Calculated properties

crystal, space group, case, functional, atomic volume [Å³/atom]
orthorhombic Al1 K1 O6 Ru2, Imm2, +0.5% (001) biaxial strain, r2SCAN, 10.9